(010)-oriented β-Ga<sub>2</sub>O<sub>3</sub> with a hydroxylated surface (terminal OH: 5.8 × 10¹⁴ cm⁻², bridging OH: 5.8 × 10¹⁴ cm⁻²), surface O atom (bonded to 2 H; accepting an H bond from O, donating an H bond to F; 0.2 Å below the adsorbate-free surface's top heavy atom) beside reacted HF (split into F (on Ga) and H2O (with OH from the slab, with no bond to the surface)), surface concentration Γ = 0.73 nm⁻²; r²SCAN ΔSCF on r²SCAN+rVV10 geometries (remark: its lab check passed, but had no case like this; other products may be lower); O 1s BE (vs. E<sub>vac</sub> of the adsorbate-free surface, one-point calibration to experiment) 539.03 eV; ΔE<sub>B</sub>(O 1s) relative to the substrate line 3.29 eV; O 1s initial-state shift vs. the substrate line 1.37 eV; O 1s XPS shift due to final-state effects, measured from the substrate's own peak 1.92 eV
amorphous SiO<sub>2</sub> with 1.4 free OH groups per nm², recoil ejection of Si from the surface, single trajectory, Si bonded to 4 O atoms of the slab and 1.27 Å lower than the highest atom, given 23.43 eV of kinetic energy along the outward normal, 1.45 nm² supercell, T = 0 K; r²SCAN molecular dynamics (remark: a learned potential made the glass); force on Si at 4.35 fs (positive back toward the surface) 8.27 eV/Å; force on Si at 9.1 fs (positive back toward the surface) 4.08 eV/Å; force on Si at 13.36 fs (positive back toward the surface) 8.12 eV/Å; force on Si at 19.13 fs (positive back toward the surface) 6.58 eV/Å; force on Si at 25.94 fs (positive back toward the surface) 6.49 eV/Å; force on Si at 32.88 fs (positive back toward the surface) 4.64 eV/Å
amorphous In-Ga oxide (In:Ga = 1:5), O atom (neighbours Ga at 1.87 Å (which has 4 O), Ga at 1.88 Å (4 O), Ga at 1.97 Å (4 O); 1.99 Å from the defect) at an O vacancy (charge +2; the missing O was bonded to 1 In and 2 Ga; nearest metals Ga at 2.1 Å, Ga at 2.3 Å, In at 2.4 Å, Ga at 3.1 Å and Ga at 3.2 Å); HSE06 on r²SCAN geometries (remark: such values missed their lab check; a learned potential made the glass; includes a lasting rearrangement of the glass); ¹⁷O quadrupole coupling C_Q (eQV_zz/h) 4.26 MHz; asymmetry parameter of the nuclear quadrupole interaction 0.43
aqueous oxidation of the Ge-Ge bond of Ge(OGeH3)3-GeH3 (a cluster model of germanium under its native oxide) by HO2⁻, microsolvated by 3 additional H2O, c(etchant) = 1 mol/L, oxidation in multiple steps; LC-ωPBE-D3(BJ)/SMD//B3LYP-D4 (remark: this method missed its lab check; the change with temperature is unreliable; ωB97M-V's barriers for Ge and SiGe are far above those from measured etch rates); log10 of the reaction rate per bond in 1/s from the Eyring equation at 80 °C with 1 M etchant -4.6
(0001)-oriented α-Al<sub>2</sub>O<sub>3</sub> with its surface hydroxylated to 15.3 bridging OH per nm², surface O atom (bonded to H and 2 Al, and to Cr of the adsorbate; donating 2 H bonds to O; 0.2 Å above the adsorbate-free surface's top heavy atom) beside the adsorbed product of the step Cr(CO)6 → Cr(CO)5* + CO, surface concentration Γ = 0.73 nm⁻²; r²SCAN+rVV10 (remark: the product may have lower forms); bond length d(O-H) 0.98 Å; smallest bonded O–Al distance 1.88 Å; maximum O–Al bond length 2.09 Å; substrate–adsorbate bond distance d(O–Cr) 2.30 Å; minimum d(H···A) for hydrogen bonds donated to O 2.07 Å
reaction RhCl(CO)2* + Si* → Rh(CO)2* + SiCl* on Si-terminated MnP-type RhSi(011) (axes b < a < c) precovered with 12.6 Si per nm², supercell area of 1.58 nm²; rev-vdW-DF2 (remark: this method missed its lab check on clean surfaces' barriers; the surface itself rearranges; an adsorbed state may be short-lived; it may split as it lands; the search may have missed a lower arrangement of the layer); activation energy E<sub>a</sub> (reference: reactants adsorbed separately) 0.52 eV
hydroxylated wurtzite ZnO(0001) surface with 5.6 OH per nm² in bridge sites, Si atom (in ClH2Si; bonded to 2 H and Cl, and to O of the surface) of reacted SiH2Cl2 (split into ClH2Si (on O) and Cl (on Zn)), surface concentration Γ = 0.92 nm⁻²; PBEsol ΔSCF on r²SCAN+rVV10 geometries (remark: not checked against measurements; the slab has an unscreened polarization field; other products may be lower); Si 2p3/2 BE shift relative to gas-phase SiH<sub>2</sub>Cl<sub>2</sub> (Si bonded to 2 H and 2 Cl) -3.86 eV
clean (100) surface of tungsten, recoil ejection of W from the surface, 25° off-normal (outward) kick at a random open azimuth to the topmost W with 9 W-W bonds to the surface, 13.4 eV, one trajectory, 0.80 nm² cell, 0 K; r²SCAN molecular dynamics; m(W) within the atomic spheres at t = 153.09 fs 4.20 μ_B; m(W) within the atomic spheres at t = 194.86 fs 4.38 μ_B; m(W) within the atomic spheres at t = 251.62 fs 4.51 μ_B; m(W) within the atomic spheres at t = 319.02 fs 4.56 μ_B
an N vacancy near the interface of Al2O3 on GaN(0001), 3.5 Å into the GaN from interface 2, the N face, (000-1), of GaN against Al2O3, total charge +2, reaction: H in the N vacancy → the vacancy + H on a nearby anion; HSE06 (remark: one path at one site in one model; not checked against measurements); E<sub>a</sub>,fwd 2.45 eV; activation energy for the reverse reaction, E<sub>a</sub>,r 1.36 eV; reaction energy, ΔE 1.09 eV
unsupported orthorhombic GeO<sub>2</sub>(110) film (α-PbO<sub>2</sub> type, Pbcn, 4 cation layers), indices for (a, b, c) = (4.3, 5.3, 4.8) Å, 3 H<sub>2</sub>O(ads) per 33 Å² on each side; r²SCAN on r²SCAN+rVV10 geometries (remark: not checked against measurements); energy with respect to bulk rutile (P42/mnm) and gas-phase H<sub>2</sub>O at 0 K -60.7 meV per cation; relative energy of the corresponding bulk phase (bulk rutile, P42/mnm, taken as zero) 108.8 meV per cation
Ge (germanium), carbon–phosphorus complex (C<sub>Ge</sub>–P<sub>Ge</sub>), total magnetic moment 0 μB for q = +1 and 1 μB for q = 0; HISS (remark: a lower electronic state was found; the pair isn't bound at some charges; such values missed their lab check); Franck–Condon shift d<sub>FC</sub> in charge state +1, from the geometry of charge state 0 0.91 eV
the reaction Cu(P(CH3)3)(Cp)* → Cu(Cp)* + P(CH3)3* on Al/Cu-terminated θ-CuAl2(101); harmonic transition-state theory on RPBE//rev-vdW-DF2; log10 k<sub>b</sub> (s⁻¹ per site, unit coverages) at 300 °C 3.4; log10 of the reaction probability per incident gas molecule at 300 °C -7.4